DFT results

1. Ag₄Zn₃Ga intermetallic (space group No. 123): r2SCAN reflectance (450 nm) 73 %, reflectance (550 nm) 73 %, reflectance (633 nm) 78 %, reflectance (650 nm) 79 %
2. Ti3AuC (space group P21/m): r2SCAN reflectance (450 nm) 47 %, reflectance (550 nm) 53 %, reflectance (633 nm) 55 %, reflectance (650 nm) 56 %